DFT (PBEsol) run on orthorhombic lithium vanadium selenide (Li3VSe4) (#44) finished: formation energy = -0.76 eV per atom
DFT (PBEsol) run on monoclinic HgSnGePAs (#6) (remark: without LO-TO splitting) finished: highest zone-center phonon = 328 cm⁻¹
SevenNet-l3i5 (machine-learned potential) run on tetragonal Dy-Ir-In-Ga compound DyIrInGa4 (#123) finished: lowest optical phonon at the zone centre (negative if imaginary) = 52.44 cm⁻¹
HISS run on orthorhombic V-Cr-In compound V6Cr5In (#71), fixed V6Cr5Al cell (remark: doubtful: the average over energy may be far from the value at the Fermi level itself, and can even change the other way) finished: density of states within about 0.4 eV of the Fermi level = 0.540 states/eV per atom
PET-MAD-S 1.6 (machine-learned potential) run on tetragonal Y-Zn-In compound Y2ZnIn (#123) finished: formation energy = -0.53 eV per atom
PBEsol+DMFT run on Ca2NiN2 (C2/m), +1% uniaxial strain along [010] finished: theoretical band gap = 0.00 eV
r2SCAN meta-GGA run on rhombohedral V-Re compound V3Re4 (#148) finished: density = 15.24 g/cm³, mean distance to the nearest neighbour = 2.612 Å, lattice constant a = 11.36 Å, lattice constant c = 5.254 Å, mean distance from the Re site to its 8 nearest neighbours = 2.630 Å
HSE06 hybrid DFT run on monoclinic magnesium silver aluminum selenide (MgAgAlSe3) (#8), -1% axial strain in the [010] direction finished: theoretical smallest direct gap = 1.923 eV, hole mass (harmonic mean over directions) = 0.875 m_e, energy relative to the unstrained cell = 0.445 meV/atom, uniaxial stress, positive in tension = -0.565 GPa
r2SCAN meta-GGA run on orthorhombic In4Sb3Se (#65) finished: volume = 27.4 Å³ per atom
HSE06 hybrid DFT run on tetragonal Ba-Ni-Pb compound BaNiPb3 (#107) finished: theoretical band gap = 0.00 eV
DFT-LDA run on cubic Cr-Au compound CrAu3 (#221), +2% biaxial strain parallel to (001) finished: magnetic moment = 1.10 μB per atom
HSE06 hybrid DFT run on A15 V3Ge (#223), +3% axial strain in the [110] direction finished: density of states within about 0.2 eV of the Fermi level = 0.903 states/eV per atom
DFT (PBEsol) run on cubic V-Mo compound VMo3 (#225) finished: density of states within about 0.2 eV of the Fermi level = 0.532 states/eV per atom, mean Fermi velocity = 6.438 10⁵ m/s, shear modulus (Hill average) = 113.0 GPa, Young's modulus (Hill average) = 296.4 GPa, elastic constant C11 = 463.1 GPa, elastic constant C12 = 160.3 GPa
DFT-LDA run on carbon dioxide-I (remark: doubtful: it includes the strain energy of another functional's geometry) finished: energy relative to the P42/mnm structure = -5.02 meV/atom
vdW-DF2 run on C11b Zr2Pd finished: density of states within about 0.2 eV of the Fermi level = 0.863 states/eV per atom, mean Fermi velocity = 3.390 10⁵ m/s
r2SCAN meta-GGA run on cubic Hf-Mn-Co-Sn compound HfMnCoSn (#216), fixed TiMnCoSn cell (remark: doubtful: the run may have ended in a false, metastable or unconverged electronic or spin state) finished: largest spin moment on one atom = 2.801 μB
MACE-MPA-0 (machine-learned potential) run on monoclinic Hf-Pd-Au compound Hf4Pd3Au (#6) finished: formation energy = -0.63 eV per atom
TASK run on tetragonal indium gallium aluminum arsenide (InGa2AlAs4) (#82) finished: hole mass (harmonic mean over directions) = 0.192 m_e
mBEEF run on tetragonal Sc-Cr-Pd compound Sc2CrPd9 (#123) (remark: doubtful: it includes the strain energy of another functional's geometry) finished: formation energy = -0.66 eV per atom
HSE06 hybrid DFT run on NiAs-type AlP (P63/mmc) finished: density of states within about 0.2 eV of the Fermi level = 0.089 states/eV per atom
DFT (PBEsol) run on cubic Re-Al compound ReAl (#221) finished: volume = 14.0 Å³ per atom
HSE06@PBE run on trigonal potassium hexafluoroplatinate(IV) (#164) finished: theoretical band gap = 4.75 eV
r2SCAN+D3(BJ) run on triclinic C7H6N4Te (#2) (remark: doubtful: the cell isn't fully relaxed) finished: formation energy = 0.13 eV per atom
PET-OMat-S (machine-learned potential) run on rhombohedral Cd3Be5Se4Te4 (#160) finished: lowest optical phonon at the zone centre (negative if imaginary) = 21.01 cm⁻¹
DFT (PBEsol) run on trigonal cesium sodium manganese hydride (Cs2NaMnH6) (#164), +1.5% biaxial strain parallel to (0001) finished: volume = 19.1 Å³ per atom
PET-OMat-S (machine-learned potential) run on Ag2MgSnS4 (I-42m) (remark: without LO-TO splitting) finished: highest zone-center phonon = 321 cm⁻¹
r2SCAN+D4 run on monoclinic C4H6N2Te3 (#14) finished: hole mass (harmonic mean over directions) = 1.565 m_e
mBEEF run on orthorhombic lanthanum niobium oxide (La3NbO7) (#63), +1.6% axial strain in the [010] direction finished: theoretical band gap = 3.49 eV; vs measured: unstrained La3NbO7 (phase not stated): band gap = 3.9 eV (powder)
TASK run on InAsS (C2/m) finished: hole mass (harmonic mean over directions) = 1.168 m_e
r2SCAN meta-GGA run on Mg6Te5Se (C2/m), -2.4% uniaxial strain along [010] finished: hole mass (harmonic mean over directions) = 0.362 m_e, energy relative to the unstrained cell = 4.192 meV/atom, uniaxial stress, positive in tension = -2.249 GPa
HSE06+D3 run on monoclinic As2Se3S (#8), fixed Sb2Se3S cell finished: theoretical band gap = 1.10 eV
HSE06 hybrid DFT run on trigonal sodium aluminum sulfide (NaAlS2) (#164) (remark: without LO-TO splitting) finished: highest zone-center phonon = 457 cm⁻¹